{"compound": "BaGdCuSeS2", "space_group": "Cmcm", "method": "r2SCAN+rVV10", "largest on-site spin moment (sphere-integrated) [μB]": 6.96, "energy of the lowest competing magnetic order relative to the lowest altermagnetic order [meV per magnetic atom]": -0.5}
{"compound": "La2FeGa10", "space_group": "#139", "method": "r2SCAN", "largest on-site spin moment (sphere-integrated) [μB]": 2.33}
{"compound": "Sc4ZrPd", "space_group": "#123", "method": "r2SCAN", "largest on-site spin moment (sphere-integrated) [μB]": 0.33}
{"compound": "FrMnAtO6", "space_group": "#149", "method": "r2SCAN+U", "largest on-site spin moment (sphere-integrated) [μB]": 2.58}
{"compound": "Cs3Pt2O4", "space_group": "Cmcm", "method": "r2SCAN", "largest on-site spin moment (sphere-integrated) [μB]": 0.20, "energy of the lowest competing magnetic order relative to the lowest altermagnetic order [meV per magnetic atom]": -0.5}
{"compound": "MgNi3(P2O7)2", "space_group": "#14", "method": "r2SCAN+U", "largest on-site spin moment (sphere-integrated) [μB]": 1.73, "mean spin-splitting energy over the uppermost 1 eV of the occupied bands [eV]": 0.016, "average spin splitting within 1 eV above the conduction band minimum [eV]": 0.003, "energy of the lowest competing magnetic order relative to the lowest altermagnetic order [meV per magnetic atom]": 0.4}
{"compound": "BiFe2OsO8", "space_group": "Cmmm", "method": "r2SCAN+U", "largest on-site spin moment (sphere-integrated) [μB]": 3.94}
{"compound": "Co3CuGa4", "space_group": "#123", "method": "r2SCAN", "largest on-site spin moment (sphere-integrated) [μB]": 0.81}
{"compound": "BaRuIrO6", "space_group": "#149", "method": "r2SCAN", "largest on-site spin moment (sphere-integrated) [μB]": 1.24}
{"compound": "SrFe6Ge6", "space_group": "#191", "method": "r2SCAN", "largest on-site spin moment (sphere-integrated) [μB]": 2.61, "energy of the lowest competing magnetic order relative to the lowest altermagnetic order [meV per magnetic atom]": -293}
{"compound": "Sc2FeGeC", "space_group": "#123", "method": "r2SCAN", "largest on-site spin moment (sphere-integrated) [μB]": 2.33}
{"compound": "Sc5MnPt6", "space_group": "#71", "method": "r2SCAN", "largest on-site spin moment (sphere-integrated) [μB]": 4.30}
{"compound": "Tl2AgCrCl6", "space_group": "C2/m", "method": "r2SCAN+U+rVV10", "largest on-site spin moment (sphere-integrated) [μB]": 2.77}
{"compound": "FeRu2O6", "space_group": "#136", "method": "r2SCAN+U", "largest on-site spin moment (sphere-integrated) [μB]": 3.90, "mean spin-splitting energy over the uppermost 1 eV of the occupied bands [eV]": 0.087, "average spin splitting within 1 eV above the conduction band minimum [eV]": 0.056, "maximal spin polarization P of the charge current [%]": 58, "energy of the lowest competing magnetic order relative to the lowest altermagnetic order [meV per magnetic atom]": 13}
{"compound": "Ra3Tc2O7", "space_group": "I4/mmm", "method": "r2SCAN", "largest on-site spin moment (sphere-integrated) [μB]": 1.53}
{"compound": "MgGaTiO4", "space_group": "#91", "method": "r2SCAN+U", "largest on-site spin moment (sphere-integrated) [μB]": 0.67, "mean spin-splitting energy over the uppermost 1 eV of the occupied bands [eV]": 0.059, "average spin splitting within 1 eV above the conduction band minimum [eV]": 0.017, "energy of the lowest competing magnetic order relative to the lowest altermagnetic order [meV per magnetic atom]": 0.2}